First-principles data

monoclinic HfZr₂TiTe₈ (space group P2/m), Sb_{Te} (next to 1 Ti and 2 Zr), substitution level 1/16; rVV10; density of states within about 0.4 eV of the Fermi level 0.404 states/eV per atom
orthorhombic ZrAuGa (space group Pnma); DFT-r2SCAN; lattice constant a 6.765 Å; lattice constant b 4.050 Å; lattice constant c 7.895 Å; density 10.99 g/cm³; mean distance to the nearest neighbour 2.655 Å; shortest distance between two atoms 2.580 Å
orthorhombic Y₂Rh₂In (space group Immm); r²SCAN+D3(BJ); formation energy -0.86 eV/atom
Co2Ag2Cu (space group C2/m); PET-OMat-S (machine-learned potential); bulk modulus 117 GPa
rhombohedral Ga₈NAs₇ (space group R3), N_{As} (q = 0) (site 2 of 3), 32-site supercell, all Δμ = 0 relative to the elemental phases; DFT-HSE06 (remark: doubtful: it includes the strain energy of another functional's geometry); formation energy 0.46 eV
monoclinic WAlO₄ (space group C2/m), Re_{W}, substitution level 1/6; HISS; calculated widest gap near the Fermi level 2.733 eV; calculated gap between filled and empty levels 2.733 eV; net spin moment of the cell 1 μB; largest spin moment on one atom 0.571 μB
monoclinic Ba₃Au₂Ge₄ (space group C2/m), (110) surface plane, 8.3 Å thin film; DFT-r2SCAN; mean distance to the nearest neighbour 2.728 Å; distance between the film's outermost nuclei 6.837 Å; shortest distance between two atoms 2.386 Å
trigonal Li₂TiN₂ (space group P3̄m1), (112̄0) surface plane, 7.6 Å thin film; rev-vdW-DF2; electron affinity 3.06 eV
rhombohedral V₂Nb₃Ta₂C₇ (space group R3m); SevenNet-0 (machine-learned potential); shear modulus (Hill average) 97.86 GPa; Young's modulus (Hill average) 264.9 GPa; elastic constant C11 444.1 GPa; elastic constant C12 239.8 GPa; elastic constant C13 241.7 GPa; elastic constant C33 385.2 GPa
trigonal Au₅InSn₆ (space group P3̄m1), Sb_{Sn} (site 3 of 3), substitution level 1/18; DFT-r2SCAN; density of states within about 0.4 eV of the Fermi level 0.397 states/eV per atom
monoclinic Na₂TlAs (space group P2₁/m); r²SCAN+D4; hole mass (harmonic mean over directions) 0.914 m_e
tetragonal Al₂SiS (space group I4̄2d), (110) surface plane, 7.8 Å thin film; DFT-r2SCAN; calculated smallest direct gap 1.071 eV
4Hb-tantalum(IV) sulfide, Sb_{S} (site 1 of 2), substitution level 1/24; r²SCAN+D3(BJ)-ATM+SOC; substitution energy 2.38 eV
rhombohedral Ti₂PdN (space group R3̄m), (112̄0) surface plane, 7.3 Å thin film; DFT-PBEsol; density of states within about 0.2 eV of the Fermi level 0.737 states/eV per atom
monoclinic Pb₄STeSe₂ (space group P2₁/m); DFT-HSE06; mean distance from Se to its 6 nearest neighbours 3.098 Å; mean distance from Te to its 6 nearest neighbours 3.204 Å
Au4Al3 (space group Fmmm); WC; density of states within about 0.4 eV of the Fermi level 0.190 states/eV per atom
MgCd2Te3 (space group Cc), (010) surface, 13.7 Å film; DFT-PBEsol; surface energy 0.31 J/m2
orthorhombic Pd₃Ag₂Sn (space group Cmmm), (010) surface plane, 18.4 Å thin film; DFT-r2SCAN; work function 4.39 eV
Ni3Sb2As2 (space group P21/c); DFT-r2SCAN; shortest distance between two atoms 2.326 Å
orthorhombic Fe₅B₂ (space group Cmmm), (100) surface plane, 5.8 Å thin film; DFT-PBEsol; work function 4.56 eV
In4Ga3Sb7 (space group R3), neutral Sb interstitial, 28-atom cell, from the pure elements; r²SCAN+D3(BJ) (remark: doubtful); formation energy 3.34 eV
BeP2 (space group C2/c), V substituting for P (site 1 of 5), 1 in 16; rMGGAC; net spin moment of the cell 4 μB; largest spin moment on one atom 2.806 μB
1T-tin(IV) selenide (space group P3̄m1), B_{Sn}, substitution level 1/9; r²SCAN+rVV10; substitution energy 2.73 eV
SrCaH2B5O10Cl (space group P1), Al substituting for B (site 5 of 5), 1 in 10; r²SCAN+D4; calculated widest gap near the Fermi level 5.804 eV; calculated gap between filled and empty levels 5.804 eV
rhombohedral chromium trichloride, atomically thin sheet, thickness of 2 layers; DFT-HSE06; largest spin moment on one atom 2.778 μB
Mg3Ag12Al (space group P4/mmm), neutral Mg vacancy (site 2 of 2), 32-atom cell, from the pure elements; MACE-MPA-0 (machine-learned potential); formation energy 1.43 eV
Cu3PSe4 (space group P-43m); OFR2; density of states within about 0.4 eV of the Fermi level 0.388 states/eV per atom
orthorhombic NiB (nickel monoboride) (space group Cmcm), O_{B}, 25% O doping; DFT-HSE06; density of states within about 0.4 eV of the Fermi level 0.273 states/eV per atom
tetragonal SrNi₄Ga₂ (space group I4/mcm), (101) surface plane, 7.9 Å thin film; DFT-r2SCAN; surface energy 1.32 J/m2
triclinic HgTeCl (space group P1̄), atomically thin sheet, thickness of 2 layers; rVV10; ionization potential 5.56 eV
triclinic BeCd₂Hg₂S₅ (space group P1); DFT-r2SCAN; electron effective mass 0.15 m_e
cubic NbCo₂ (space group Fd3̄m); PBEsol+DMFT; largest lasting moment of a d shell in the paramagnet 0.246 μB; largest instantaneous moment of a d shell 1.753 μB